{"compound": "tetragonal (P42/nmc) Hf0.5Zr0.5O2 with Al on 12.5% of the cation sites and compensating vacancies on 3.12% of the O sites", "system": "clamped to the polar phase's (001) plane at -2% biaxial strain, in its own lowest orientation, one quasi-random Hf14Zr14Al4O62 cell", "method": "PBEsol", "remark": "the same calculation in r2SCAN+rVV10 missed its lab check; the tetragonal cell is distorted, and is tetragonal only on average", "ΔE relative to the m-phase film [meV per formula unit]": 22.3}